Simulation summary

β-Nb<sub>3</sub>Br<sub>8</sub>, two-dimensional crystal, 2-layer slab by HSE06@PBE → VBM depth below vacuum 4.31 eV
Al<sub>7</sub>InP<sub>3</sub>As<sub>2</sub>Sb<sub>3</sub> in Pm, monoclinic by PET-OMAD-S (machine-learned potential) → heat of formation -0.29 eV atom⁻¹
CdBe<sub>3</sub>SSe<sub>3</sub> in R3m, rhombohedral, neutral cadmium vacancy defect, supercell size: 32 atoms by SCAN → maximum local spin moment 0.313 μB
B4N3P in Cm, (010) surface, 5.4 Å film by MS2 (remark: doubtful: it includes the strain energy of another functional's geometry) → surface formation energy -0.83 J/m²